LDA run on (111)-twinned MnP-type NiSi with Si replaced by Mn at the twin boundary, GB solute coverage = 0.88 atoms nm⁻² (remark: the solute's site lies off the boundary plane) finished: Mn dopant magnetic moment = 3.40 Bohr magnetons